Computed values

trigonal CaZn2P2(10-11)/cubic KBr(110) | r2SCAN+rVV10 with HSE06 band edges | band offset VBM(CaZn2P2) − VBM(KBr): 3.47 eV | band offset CBM(CaZn2P2) − CBM(KBr): -0.552 eV
orthorhombic PbO(100) deposited on trigonal SrMg2Sb2(0001) | r2SCAN+rVV10 | ideal work of separation: 0.335 J/m^2 | shortest film–substrate distance: 3.10 angstrom | interfacial dipole: -0.317 eV
cubic BaO(100) deposited on tetragonal Sr2ZnN2(001) | r2SCAN+rVV10 | ideal work of separation: 1.45 J/m^2 | shortest film–substrate distance: 2.51 angstrom | interfacial dipole: 0.123 eV
Al0.9375Ga0.0625N/Al0.75Ga0.25N heterojunction (substrate: GaN(0001)) | HSE06 + SOC (remark: this method failed a lab check: barrier for holes) | band offset VBM(Al0.9375Ga0.0625N) − VBM(Al0.75Ga0.25N): -0.0633 eV
2D heterostructure MgI2/GeS | HSE06 with r2SCAN's spin-orbit shift | theoretical E_g(GeS): 2.38 eV | theoretical E_g(MgI2): 4.25 eV
P63/mmc WB2(0001) on P-3m1 BaMg2Sb2(0001) | r2SCAN+rVV10 with HSE06 band edges (remark: this method failed a lab check: a barrier's change between two metals on one substrate) | n-SBH: 0.195 eV | p-SBH: 0.971 eV
Fm-3m Al(100) on R-3c TeO3(11-20), fit 2 | r2SCAN+rVV10 with HSE06 band edges (remark: this method failed a lab check: a barrier's change between two metals on one substrate) | n-SBH: -0.407 eV | p-SBH: 3.55 eV
D0a Cu3Al(001) deposited on trigonal TiTe2(0001), lattice match 2 | r2SCAN+rVV10 | ideal work of separation: 0.841 J/m^2 | shortest film–substrate distance: 2.51 angstrom | ΔΦ (Cu3Al relative to TiTe2): -0.198 eV
CsCl-type TiRe(100) deposited on h-YInO3(10-10) | r2SCAN+rVV10 | shortest film–substrate distance: 2.06 angstrom | interfacial dipole: 1.78 eV
orthorhombic AlInN2(100) [wurtzite (11-20)]/monoclinic La2Si2O7(001) | r2SCAN+rVV10 with HSE06 band edges | band offset VBM(AlInN2) − VBM(La2Si2O7): 1.78 eV | band offset CBM(AlInN2) − CBM(La2Si2O7): -2.66 eV
M-fergusonite PrNbO4(110)/orthorhombic KCuO2(110) | r2SCAN+rVV10 with HSE06 band edges (remark: 4f levels left out) | band offset VBM(PrNbO4) − VBM(KCuO2): 0.593 eV | band offset CBM(PrNbO4) − CBM(KCuO2): 2.89 eV
face-centered cubic Au(111) on a rhombohedral KLaO2(10-14) substrate, lattice match 2 | r2SCAN+rVV10 with HSE06 band edges (remark: this method failed a lab check: a barrier's change between two metals on one substrate) | n-SBH: 3.31 eV | p-SBH: 1.82 eV
hexagonal WN(10-12) deposited on tetragonal BaWO4(001) | r2SCAN+rVV10 | shortest film–substrate distance: 1.96 angstrom | interfacial dipole: 0.922 eV
tetragonal GeO2(100) deposited on orthorhombic GdAlO3(100) | r2SCAN+rVV10 | ideal work of separation: 2.59 J/m^2 | shortest film–substrate distance: 1.81 angstrom | interfacial dipole: 1.35 eV
2D heterostructure GaS/SnS | r2SCAN+rVV10 | E_b: 14.9 meV/Å² | van der Waals gap: 3.48 angstrom | interfacial dipole: -0.0528 eV
Zn(0001) on N-ended MoN(11−20) (δ-MoN structure) | r2SCAN+rVV10 | ideal work of separation: 0.740 J/m^2 | metal–substrate work of adhesion W_a (not exceeding 2σ_metal): 0.743 J/m^2 | angle of contact: 73.3 ° | interlayer distance at the interface: 2.02 angstrom